α-cristobalite SiO2(101) surface with a single-silanol density of 4.9 nm⁻², reaction O-V(NMe2)3* → O-V(NMe2)(NMeCH2)* + HNMe2 (hydrogen transfer between ligands; following O-H* + V(NMe2)4 → O-V(NMe2)3* + HNMe2; the grafted V is bonded to one O of the surface), lateral cell area of 1.63 nm² by transition-state theory on RPBE//r2SCAN+rVV10 (remark: not checked against measurements; the reference surface isn't in its lowest form) => log10(k/s⁻¹) from the start of the reaction path at 100 °C -9.6, log10(k/s⁻¹) from the start of the reaction path at 200 °C -4.9, log10(k/s⁻¹) from the start of the reaction path at 300 °C -1.9, log10(k/s⁻¹) from the start of the reaction path at 400 °C 0.3